First-principles data

| Crystal | Symmetry | Case | Functional | Result |
|---|---|---|---|---|
| MgLaRhSi₂ | F222 | - | r²SCAN+SOC | density of states within about 0.4 eV of the Fermi energy 0.463 states/eV per atom |
| Ca2Ti2SO5 | Fmm2 | - | hybrid DFT (HSE06) | mass per unit volume 3.412 g/cm^3; mean nearest-neighbor separation 1.975 Å; a 7.064 Å; unit cell dimension b 8.557 Å; unit-cell parameter c 9.272 Å; avg. distance from O to its 2 NNs 1.978 Å |
| Zr₂Si | I4/mcm | Sn-on-Zr substitution (Sn_Zr), 1 of 16 replaced | WC | density of states within about 0.4 eV of the Fermi energy 0.598 states/eV per atom |
| L12 Ni3Sn | Pm-3m | Ir substituting for Ni, 1 in 24 | hybrid DFT (HSE06) | density of states within about 0.4 eV of the Fermi energy 0.527 states/eV per atom |
| Sr3InO | Pm-3m | - | hybrid DFT (HSE06) | computed band gap 0.0 eV |
| BaGa₅ | P6/mmm | - | DFT (r2SCAN) | density of states within about 0.2 eV of the Fermi energy 0.446 states/eV per atom |
| FePtPdNi | Amm2 | - | DFT (r2SCAN) | density of states within about 0.4 eV of the Fermi energy 0.628 states/eV per atom; spin polarization around the Fermi energy -54.34 %; max. atomic spin moment ms 3.478 μ_B |
| Ca₃Mg₄Ge₄ | C2/m | Zn-on-Ge substitution (Zn_Ge) (6-fold site), 1 of 12 replaced | DFT (PBEsol) | ΔE_sub 1.2 eV |
| RhPt₃Sb₈ | R3̄ | - | WC | density of states within about 0.4 eV of the Fermi energy 0.391 states/eV per atom |
| Cu₂Sb₂S₅ | - | Ti-on-Sb substitution (Ti_Sb) in a sheet, 1 of 8 replaced | DFT (PBEsol) | ΔE_sub -3.3 eV |
| CaCoGa4 | P21/m | Al substituting for Co, 1 in 4 | DFT (r2SCAN) | density of states within about 0.4 eV of the Fermi energy 0.394 states/eV per atom |
| (010)-oriented Fe₅Ni₆Cu surface | Cmmm | 10.5 Å thick | DFT (PBEsol) | surface energy per unit area 2.8 J/m2 |
| Zr2TiC3 | I4/mmm | neutral Ti vacancy, 30-atom cell | r²SCAN+SOC | density of states within about 0.4 eV of the Fermi energy 0.279 states/eV per atom |
| Sn₄S₅SeTe₂ | Pm | - | rVV10 | density of states within about 0.4 eV of the Fermi energy 0.315 states/eV per atom |
| (100)-oriented CrRu₃ surface | Pmmn | 8.4 Å thick | hybrid DFT (HSE06) | work function φ 4.6 eV |
| HfZr₅In₆ | Immm | Sc-on-Zr substitution (Sc_Zr) (site 3 of 3), 1 of 15 replaced | HISS | density of states within about 0.4 eV of the Fermi energy 0.487 states/eV per atom |